Within r2SCAN+rVV10, AlBNP (space group C2/m) (at 5 GPa) is found to have a calculated smallest direct gap of 1.850 eV.
cesium cerium iodide (Cs2CeI6) (space group Fm-3m) was studied in PBEsol, where its Poisson's ratio (Hill average) equals 0.303, its longitudinal speed of sound in a polycrystal equals 1.911 km/s, its transverse speed of sound in a polycrystal equals 1.017 km/s and its elastic Debye temperature equals 95.11 K.